Compound, Case, Functional, Shortest N–Mo interatomic distance [Å], net Bader charge of the N solute atom [e], Change in grain boundary normal expansion with respect to the clean boundary [Å]
N at the Σ17 [001] (530) STGB in Mo (bcc), "interstitial, 1.15 solute atoms per nm²", r2SCAN meta-GGA, 2.03, -1.53, 0.05